Calculated properties

We ran PBEsol+D3(BJ) on InGaP2 (P3m1) (+1% uniaxial strain along [0001]) and found that its energy relative to the unstrained cell is 1.000 meV/atom and its uniaxial stress, positive in tension is 1.454 GPa. When In6PAs3Sb2 (P3m1) (-3.6% biaxial strain in the (0001) plane) is calculated with PBE, the energy relative to the unstrained cell is 27.61 meV/atom and the mean in-plane stress, positive in tension is -3.955 GPa. We ran PET-MAD-S 1.6 (machine-learned potential) on ordered ScIn0.5Ga0.5O3 (P-3m1) (-1.5% uniaxial strain along [11-20]) and found that its energy relative to the unstrained cell is 0.507 meV/atom and its uniaxial stress, positive in tension is -0.973 GPa. When Bi2Se3 (Pnma) (-2.4% biaxial strain in the (010) plane) is calculated with GFN1-xTB (tight binding), the energy relative to the unstrained cell is 9.085 meV/atom and the mean in-plane stress, positive in tension is -2.468 GPa. We ran MACE-MPA-0 (machine-learned potential) on RuCo6Ni (Pm) (-1.5% uniaxial strain along [001]) and found that its energy relative to the unstrained cell is 2.796 meV/atom and its uniaxial stress, positive in tension is -5.283 GPa. We ran PBE on SnWO5 (Pmc2_1) (+3% biaxial strain in the (100) plane) and found that its energy relative to the unstrained cell is 9.599 meV/atom and its mean in-plane stress, positive in tension is 2.879 GPa. We ran PET-OMAD-S+D3(BJ) (machine-learned potential) on ordered InP0.4As0.4Sb0.2 (Imm2) (-3% biaxial strain in the (001) plane) and found that its energy relative to the unstrained cell is 10.44 meV/atom and its mean in-plane stress, positive in tension is -2.105 GPa. We ran SevenNet-0+D3(BJ) (machine-learned potential) on MgSn5O6 (P4mm) (+1.6% biaxial strain in the (001) plane) and found that its energy relative to the unstrained cell is 4.018 meV/atom and its mean in-plane stress, positive in tension is 2.223 GPa.